- trigonal AlBNP [No. 156], (11-20) facet, 6.3 Å thick film: LDA theoretical smallest direct gap 1.859 eV
- Y4N2STe2 [C2/m], neutral Te vacancy, 27-atom cell: r2SCAN (remark: doubtful: the moment doesn't fit the electron count, so bands are partly filled on this k-mesh) net spin moment of the cell 0.667 μB, largest spin moment on one atom 0.032 μB
- CaBiO2I [I4mm], (100) surface, 9.9 Å film: HSE06 ionization energy 4.6 eV
- rhombohedral IrRh₂CoAl₄ [No. 166], (10-10) facet, 6.0 Å thick film: r2SCAN+rVV10 density of states within about 0.2 eV of the Fermi level 0.335 states/eV per atom, spin polarisation near the Fermi level -22.70 %, largest spin moment on one atom 1.432 μB
- cubic Nb₄₈Te₁₅Br [No. 200]: HSE12s density of states within about 0.4 eV of the Fermi level 0.461 states/eV per atom
- tetragonal Sr₂NiO₃Cl [No. 129], (100) facet, 3.8 Å thick film: HISS largest spin moment on one atom 1.050 μB
- rhombohedral Al₂PAs [No. 160], neutral arsenic antisite on the phosphorus site (site 3 of 4), simulation box of 48 atoms: PBEsol theoretical widest gap near the Fermi level 1.163 eV, theoretical gap between filled and empty levels 1.163 eV
- tetragonal TiIrRhGa [No. 119], chromium dopant on a titanium site, on 1 of 8 sublattice sites: r2SCAN density of states within about 0.4 eV of the Fermi level 0.287 states/eV per atom, spin polarisation near the Fermi level 8.59 %, net spin moment of the cell 2.704 μB, largest spin moment on one atom 2.877 μB
- tetragonal RuPt₂Ni₂Al₅ [No. 99], (110) facet, 8.5 Å thick film: HSE06 density of states within about 0.2 eV of the Fermi level 0.334 states/eV per atom
- tetragonal V₃Rh₂Pt [No. 123]: r2SCAN density of states within about 0.2 eV of the Fermi level 0.966 states/eV per atom
- SrPt₂CuSi₂, (10-10)-oriented slab, approximately 11 Å thick, indexed in the ordered unit cell, with Pd on the outermost Pt sites: HSE06 theoretical band gap 0.0 eV
- orthorhombic ScAlTa₂O₈ [No. 65], (010) facet, 10.1 Å thick film: HSEsol electron affinity 4.4 eV
- InBiO₂, (10-10)-oriented slab, approximately 9 Å thick, indexed in the ordered unit cell, with Au on the outermost Bi sites: r2SCAN (remark: doubtful) density of states within about 0.2 eV of the Fermi level 0.161 states/eV per atom
- Y2CoAl4Ge2 [I4/mmm], (001) surface, 9.7 Å film: LDA (remark: doubtful: it includes the strain energy of another functional's geometry) surface energy 1.1 J/m²
- HfTaNiSi2 [C2/m], (010) surface, 3.8 Å film: HSE06 density of states within about 0.2 eV of the Fermi level 0.244 states/eV per atom
- triclinic CuWO4 [P-1], Ag substituting for W, 1 in 4: HSE06 (remark: not the ground state) theoretical widest gap near the Fermi level 1.519 eV, theoretical gap between filled and empty levels 1.519 eV, net spin moment of the cell 3 μB, largest spin moment on one atom 0.799 μB; vs measured: undoped CuWO4 (P-1): band gap = 2.3 eV
- cubic RhNiCuZn [No. 216], (110) facet, 6.1 Å thick film: r2SCAN work function 4.8 eV
- trigonal W₂Mo₂S₅Te₃ [No. 156], antimony dopant on a tellurium site (site 3 of 3), on 1 of 9 sublattice sites: rev-vdW-DF2 substitution energy 0.9 eV
- LaPtSb [P63mc], neutral La vacancy, 24-atom cell: r2SCAN (remark: doubtful) density of states within about 0.4 eV of the Fermi level 0.440 states/eV per atom
- CdHg6ZnS8 [P-42m], neutral S vacancy (next to 3 Hg and 1 Zn), 32-atom cell, from the pure elements: PBEsol formation energy 1.6 eV
- monoclinic Ba₂Sn₃O₈ [No. 12], (110) facet, 11.4 Å thick film: HSE06 ionization energy 5.9 eV
- monoclinic InGaAl₂P₂As₂ [No. 8]: PET-OMat-S+D3(BJ) (machine-learned potential) volume 23 Å³ per atom
- rhombohedral BiSbSeTe₂ [No. 160], nanosheet, number of layers: 2: rSCAN electron effective mass 0.12 electron masses
- Bi₂Pt₂O₇ pyrochlore, gallium dopant on a platinum site, on 1 of 8 sublattice sites: HSE06 theoretical widest gap near the Fermi level 2.034 eV, theoretical gap between filled and empty levels 0.000 eV